Simulation summary

formula & space group & expt. & functional & remark & formation energy [eV atom⁻¹] \\
\hline
LaCN & C2/m & - & r²SCAN+SOC & doubtful: it includes the strain energy of another functional's geometry & -0.66 \\
ordered Ta$_{0.5}$Nb$_{0.5}$W$_{2}$ & F$\bar{4}$3m & - & PBEsol & - & 0.10 \\
SeMoO6 & Cmmm & - & PBE & - & -0.96 \\
MnO & R-3m & MnO (manganosite, Fm-3m): formation enthalpy -385.22 kJ/mol, or -1.9963 eV/atom (298 K, calorimetry) & PBEsol & - & -1.29 \\
FePd & Pm$\bar{3}$m & - & r2SCAN & not the ground state & -0.02 \\
Nb$_{2}$LaKO$_{6}$ & P4/mmm & - & r2SCAN & - & -2.99 \\
InB$_{5}$N$_{4}$P$_{2}$ & Cm & - & PBE+D3(BJ) & - & -0.19 \\
HfSSe & P3m1 & - & PBE+D3(BJ) & - & -1.51 \\
Ga$_{12}$P$_{6}$As$_{3}$BiSb$_{2}$ & P1 & - & PBEsol & - & -0.23 \\
Pt$_{3}$ZrSe$_{5}$Te$_{3}$ & P3m1 & - & rev-vdW-DF2 & - & -0.60 \\
NbCrPbSrO$_{6}$ & F$\bar{4}$3m & - & r2SCAN & doubtful: it includes the strain energy of another functional's geometry & -2.66 \\
NbTa$_{2}$PO$_{10}$ & Pm & - & PBE & - & -2.40 \\